tetragonal intermetallic CaPtIn$_5$ (P4/mmm)
functional: PET-OMat-S (machine-learned potential)
elastic constant C$_{44}$: 22.62 GPa
Voigt-Reuss-Hill Poisson ratio ν$_{VRH}$: 0.311
longitudinal wave velocity of the polycrystalline aggregate: 3.325 km/s
aggregate shear-wave velocity V$_S$: 1.741 km/s
Debye temperature from elastic constants: 199.7 K

In3Al2P2Sb3 (R3m)
functional: DFT-PBEsol
elastic constant C$_{44}$: 21.50 GPa
Voigt-Reuss-Hill Poisson ratio ν$_{VRH}$: 0.301
empirical-model Hv: 3.560 GPa
longitudinal wave velocity of the polycrystalline aggregate: 4.149 km/s
aggregate shear-wave velocity V$_S$: 2.213 km/s
Debye temperature from elastic constants: 241.0 K